Q: What does r²SCAN (VASP) give for N on Ge's site at the coherent twin boundary on (111) in Ge in Fd-3m (charge 0, with its carrier, as in a heavily doped crystal, relative to its site in the bulk) (remark: not checked against measurements)?
A: The E_seg (hexagonal stacking, 1.2 Å from the fault midplane) is -0.011 eV, the E_seg (cubic stacking, 2.1 Å from the fault midplane) is -0.053 eV, the E_seg (cubic stacking, 4.5 Å from the fault midplane) is 0.011 eV and the E_seg (cubic stacking, 5.3 Å from the fault midplane) is -0.005 eV.

Q: What does RPBE on rescaled r²SCAN geometries (VASP) give for Pb_Ag at the (111) CTB in Ag in Fm-3m (relative to the bulk site) (remark: not checked against measurements)?
A: The E_seg (hexagonal stacking, 0.0 Å from the fault midplane) is -0.016 eV and the E_seg (cubic stacking, 2.4 Å from the fault midplane) is -0.004 eV.

Task: estimate the HSE06 on r²SCAN geometries (VASP) result for oxygen on an antimony site at an antiphase domain boundary lying on (110) in GaSb in F-43m (charge state +1, relative to its bulk site) (remark: not checked against measurements; the charge may not stay on the guest; may be too low, as whole planes slid).
Answer: E_seg (1.2 Å from the fault midplane, coordinated by 3 Ga + 1 Sb) 0.406 eV and relative energy of the site adjacent to 4 gallium atoms at a distance of 3.2 Å from the middle of the fault -0.072 eV

Q: What does r²SCAN (VASP) give for Be_B at the (111) CTB in BP in F-43m (rotation twin, q = -1, ΔE = E(defect at twin) − E(defect in bulk on the polar fault's lower-energy side)) (remark: not checked against measurements; uncertain by about 0.005 eV from the potential step across the fault)?
A: The E_site (hexagonal stacking, 1.0 Å from the fault midplane toward the anion face) is -0.026 eV, the E_seg (cubic stacking, 1.6 Å from the fault midplane toward the cation face) is -0.050 eV, the E_site (cubic stacking, 3.6 Å from the fault midplane toward the anion face) is 0.052 eV, the E_seg (cubic stacking, 4.3 Å from the fault midplane toward the cation face) is 0.005 eV and the E_seg (cubic stacking, 6.9 Å from the fault midplane toward the cation face) is 0.001 eV.

Task: estimate the r²SCAN+rVV10 on rescaled PBEsol geometries result for the solute Cu on the (111) surface of Co in Fm-3m (unreconstructed, with the B step (close-packed, with a triangular microfacet), on the vicinal (332) surface with terraces 11.3 Å wide, one Cu per 7.3 Å of step, relative to Cu in place of a top-layer Co atom in the terrace's middle) (remark: not checked against measurements).
Answer: site energy E_site of an impurity substituting for a host Co atom in the step-edge row -0.34 eV, site energy E_site of an impurity substituting for an outermost-layer Co atom at the bottom of the step 0.20 eV, energy of the adatom site at the step, with the extra Co atom at its bulk chemical potential 0.00 eV and site energy as a terrace adatom (extra Co atom referenced to the bulk) 0.53 eV

Q: What does PBEsol on rescaled r²SCAN geometries (VASP) give for Se_C at the (111) intrinsic stacking fault in C in Fd-3m (charge state 0, relative to its bulk site) (remark: not checked against measurements; a lower structure may be missing)?
A: The E_seg (hexagonal stacking, 0.3 Å from the fault midplane) is -0.663 eV and the E_seg (hexagonal stacking, 1.8 Å from the fault midplane) is -0.333 eV.

Task: estimate the r²SCAN (VASP) result for interstitial B at the intrinsic stacking fault on (111) in Au in Fm-3m (relative to its lowest site in the bulk) (remark: not checked against measurements).
Answer: relative energy of the site adjacent to 6 gold atoms at a distance of 0.0 Å from the middle of the fault -0.346 eV, relative energy of the site adjacent to 5 gold atoms at a distance of 1.2 Å from the middle of the fault 0.226 eV, relative energy of the site adjacent to 6 gold atoms at a distance of 2.3 Å from the middle of the fault -0.184 eV, relative energy of the site adjacent to 6 gold atoms at a distance of 4.8 Å from the middle of the fault -0.018 eV and relative energy of the site adjacent to 4 gold atoms at a distance of 12.5 Å from the middle of the fault 0.480 eV

Q: What does HSE06 on r²SCAN geometries (VASP) give for Br replacing Se at the I2 fault, (0001) plane, in CdSe in P6_3mc (charge q = +1, vs. the same site in the bulk on the polar fault's lower-energy side) (remark: not checked against measurements; uncertain by about 0.01 eV from the potential step across the fault)?
A: The E_site (cubic stacking, 0.4 Å from the fault midplane toward the anion face) is 0.021 eV, the E_seg (cubic stacking, 3.1 Å from the fault midplane toward the cation face) is 0.049 eV and the E_site (hexagonal stacking, 4.0 Å from the fault midplane toward the anion face) is -0.003 eV.